Simulation summary

Formula & Symmetry & Method & Volume [Å³ per atom] \\
\hline
Hg2Cd2SeTe3 & P3m1, #156 & r²SCAN & 33.9 \\
LiFeO6Cl & P312 & r²SCAN+rVV10 & 9.4 \\
Pd4InCa3 & Im-3m, #229 & GGA-PBEsol & 19.4 \\
Hg3SSeTe & Imm2, #44 & revTPSS & 30.6 \\
Al2Ga3PAs4 & R3m, #160 & r²SCAN & 22.3 \\
HgPb2O2Cl2 & C2/m, #12 & GGA-PBEsol & 21.6 \\
ZrRuSi2 & R-3m & SG4 & 15.4 \\
InAlP2 & I-42d & rVV10 & 23.6 \\
ScAg2BO4 & I-4, #82 & vdW-DF3-opt2 & 12.1 \\
IrB & Pnma, #62 & GGA-PBEsol & 11.1 \\
La2MgNa & Pmm2, #25 & LDA & 29.3 \\
Zn3S2Se & P-4m2, #115 & GGA-PBEsol & 20.2 \\